First-principles data

Within HSE06+D3, PF3 in Ama2, No. 40 (+0.75% biaxial strain in the (100) plane) is found to have a calculated bandgap of 7.30 eV.
Within PET-OMat-S (machine-learned potential), CoPd3Ge2Si2 in P4mm, No. 99 is found to have an atomic volume of 14.4 Å³/atom.
Within r2SCAN0, C5H6N2O5 in P-1, No. 2 is found to have a calculated smallest valence-to-conduction band gap at the same k-point of 4.766 eV.
BePbN2 in I-42d was studied in MS0, where its hole conductivity effective mass (directional harmonic mean) equals 0.266 m₀.
CuFeBr2I2 in P1 (+1% biaxial strain in the (001) plane) was studied in HSE06, where its cell length a equals 6.371 Å, its lattice parameter b equals 6.409 Å, its c-axis length equals 6.940 Å, its ρ equals 3.950 g cm⁻³, its average nearest-neighbour interatomic distance equals 2.451 Å and its shortest Cu nearest-neighbour distance equals 2.496 Å.
ordered Ga0.75Al0.25As0.75Sb0.25 in R3m, No. 160 (+2.4% biaxial strain in the (0001) plane) was studied in HSE06, where its cell length a equals 4.193 Å, its c-axis length equals 39.81 Å, its ρ equals 4.788 g cm⁻³, its average nearest-neighbour interatomic distance equals 2.490 Å, its shortest Al nearest-neighbour distance equals 2.531 Å and its maximum first-shell bond length around aluminum equals 2.665 Å.
Within CHGNet 0.3.0 (machine-learned potential), MnSe in P63/mmc, No. 194 (remark: not the ground state; doubtful: it relaxed to a cell whose proportions differ from the given one's by over 8%) is found to have a G_VRH of 14.45 GPa, an aggregate Young's modulus Y (VRH) of 39.85 GPa, a second-order elastic constant C11 of 75.86 GPa, a second-order elastic constant C12 of 46.81 GPa, a second-order elastic constant C13 of 41.96 GPa and a second-order elastic constant C33 of 80.12 GPa.
Within TASK, NaGaO2 in R-3m, No. 166 is found to have a m_e* of 0.38 m₀.
La3Si4Sn2 in C2/m, No. 12 was studied in PET-OMat-S (machine-learned potential), where its formation energy per atom equals -0.55 eV/atom.
Within SevenNet-0 (machine-learned potential), AuRhSe2 in P63/mmc, No. 194 (remark: without LO-TO splitting) is found to have a maximum zone-center phonon frequency (no LO-TO splitting) of 231 cm^-1.
Within PBEsol, SiC2N4 in Pn-3m (+2.4% biaxial strain in the (111) plane) is found to have an optical transition energy (median) of 6.033 eV, an E_strained − E_unstrained of 0.478 meV atom⁻¹ and a direction-averaged in-plane stress σ_ip (positive for tension) of 0.390 GPa.
Pd2AuTl in P4/mmm, No. 123 was studied in WC (remark: doubtful: it includes the strain energy of another functional's geometry), where its total energy with respect to the Fm-3m-ordered phase equals 34.03 meV atom⁻¹.
K2S3 in Cmc21, No. 36 (+2.4% uniaxial strain along [100]) was studied in PBEsol (remark: without LO-TO splitting), where its maximum zone-center phonon frequency (no LO-TO splitting) equals 449 cm^-1.
ordered AlP0.4As0.2Sb0.4 in Cc, No. 9 was studied in r2SCAN, where its hole conductivity effective mass (directional harmonic mean) equals 0.342 m₀ and its total energy with respect to the Imm2-ordered phase equals -3.841 meV atom⁻¹.
Au8Al in C2/m, No. 12 was studied in PET-OMat-S (machine-learned potential) (remark: doubtful: it relaxed to a cell whose proportions differ from the given one's by over 8%), where its formation energy per atom equals -0.12 eV/atom.
Within r2SCAN, 36H-SiC in P3m1 is found to have a calculated bandgap of 2.20 eV. Experiment gives SiC (6H, P63mc) a band gap of 2.9 eV.